DFT results

Au2ZnSnS3Te (Cm) / BEEF-vdW / electronic DOS in a window of about ±0.2 eV centered on the Fermi energy 0.218 states/eV per atom
ZrPtZnIn (F-43m) / hybrid DFT (HSE06) / electronic DOS in a window of about ±0.2 eV centered on the Fermi energy 0.330 states/eV per atom / avg. Fermi velocity v_F 6.829 10⁵ m/s
CaYGe2 (Amm2), on the lattice of CaYSi2 / DFT (LDA) / electronic DOS in a window of about ±0.2 eV centered on the Fermi energy 0.548 states/eV per atom / avg. Fermi velocity v_F 3.655 10⁵ m/s
Ta3Pd2Zn (P4mm), on the lattice of Zr3Pd2Zn / hybrid DFT (HSE06) / electronic DOS in a window of about ±0.2 eV centered on the Fermi energy 0.443 states/eV per atom
InVSe₂ (P-6m2), strained +1.5% in shear between [0001] and [1-100] / OFR2 / electronic DOS in a window of about ±0.2 eV centered on the Fermi energy 0.545 states/eV per atom / avg. Fermi velocity v_F 3.468 10⁵ m/s / E(ε) − E(0) 0.201 meV per atom / τ 0.187 GPa
ZrMo₃CN₃ (P3m1) / DFT-PBEsol / electronic DOS in a window of about ±0.2 eV centered on the Fermi energy 0.376 states/eV per atom / polycrystalline shear modulus in the Voigt-Reuss-Hill approximation 222.6 GPa / Young's modulus E in the Hill approximation 546.6 GPa / c11 584.2 GPa / c12 174.2 GPa / c13 192.2 GPa
ReFe2Ni (P4/mmm), at 2.5 GPa / LDA+SOC / electronic DOS in a window of about ±0.2 eV centered on the Fermi energy 1.236 states/eV per atom / maximum local spin moment 0.875 μB / largest single-atom μ_orb (magnitude) 0.051 μB
Sr₂CaInO (P4/mmm) / hybrid DFT (HSE06) (remark: doubtful) / electronic DOS in a window of about ±0.2 eV centered on the Fermi energy 0.297 states/eV per atom
Zn₂GaAl₂ (P-3m1) / r²SCAN+D3(BJ) / electronic DOS in a window of about ±0.2 eV centered on the Fermi energy 0.354 states/eV per atom
PdIn₂ (Fm-3m) / DFT (LDA) / electronic DOS in a window of about ±0.2 eV centered on the Fermi energy 0.363 states/eV per atom / avg. Fermi velocity v_F 11.96 10⁵ m/s
HfNi2Si3 (P-4m2) / vdW-DF3-opt2 / electronic DOS in a window of about ±0.2 eV centered on the Fermi energy 0.367 states/eV per atom
RhPdCuAl (F-43m), ε_biax = +3% in the (111) plane, all other strains zero / DFT-PBEsol / electronic DOS in a window of about ±0.2 eV centered on the Fermi energy 0.290 states/eV per atom / avg. Fermi velocity v_F 6.091 10⁵ m/s / E(ε) − E(0) 31.63 meV per atom / mean in-plane stress (negative in compression) 11.92 GPa